Within r2SCAN molecular dynamics, the recoil ejection of F from the surface of HF-dosed hydroxylated monoclinic HfO2(-111) slab with 2.3 terminal and 2.3 bridging OH nm⁻² and 0.8 HF nm⁻² (PKA: F with 1 F–Hf bond to the surface, depth from topmost atom: 0.16 Å, E_PKA = 8.036 eV, direction: outward normal, cell: 1.31 nm², temperature: 0 K, one trajectory) is found to have an increase in potential energy at t = 6.12 fs of 1.17 eV, an increase in potential energy at t = 12.89 fs of 2.50 eV, an increase in potential energy at t = 19.12 fs of 3.32 eV, an increase in potential energy at t = 27.3 fs of 4.07 eV, an increase in potential energy at t = 36.16 fs of 4.61 eV and an increase in potential energy at t = 43.66 fs of 4.92 eV.